Calculated properties

Formula & Symmetry & System & Functional & Average volume per atom [Å³ per atom] \\
\hline
K7Si3C32F21 & P1 & - & r²SCAN+rVV10 & 13.3 \\
K3CuCoO4 & P-1 & - & r²SCAN & 18.9 \\
orthorhombic cesium vanadium oxide Cs$_3$VO$_4$ & Fmm2, orthorhombic & without spin polarization & r²SCAN+U & 23.4 \\
orthorhombic rubidium copper selenide RbCuSe & Cmcm, orthorhombic & - & r²SCAN & 30.6 \\